DFT results

Formula	Space group	Case	Functional	Remark	Surface energy γ [J m-2]
W₂Mo₃(2 1 5) surface	I4/mmm	-	r2SCAN	-	3.4
CaTi2SnO6	Amm2	(001) surface	PBEsol	may be polar	0.9
Ra5ScO6	C2/m	(131) surface	r2SCAN	perhaps lowered by a distortion	0.2
Hf₆CoGa₂(101̄0) surface	P6̄2m	-	r2SCAN	-	1.9
MAX-phase Zr₂InN(202̄1) surface	-	-	r2SCAN	-	1.6
CsPI₃(1 0 2) surface	P2₁/c	-	r2SCAN+rVV10	-	0.2
Pd₃Sb₂S₂(0 0 1) surface	C2/m	-	r2SCAN	-	0.3
SrNi₂Pt₃(101̄0) surface	P6/mmm	-	r2SCAN	-	1.7
MgAu₅Ga(0 0 1) surface	P4/mmm	-	r2SCAN	-	0.8
Pd₃Te₄(1 0 0) surface	C2/m	-	RPBE	-	0.1
TmAgTe₂(112̄0) surface	P3m1	-	r2SCAN+rVV10	-	0.6
Pb₁₆PdZr₁₂Ti₃O₄₈(1 0 1) surface	P1	-	r2SCAN	perhaps lowered by a distortion	1.0